Task: estimate the DFT-PBEsol result for rock-salt chromium monocarbide.
Answer: density of electronic states g(E) within roughly 0.2 eV on either side of the Fermi level 1.090 states/eV per atom, avg. Fermi velocity vF 2.849 10⁵ m/s, spin polarization near the Fermi level 35.32 % and maximum spin magnetic moment on a single atom 0.593 Bohr magnetons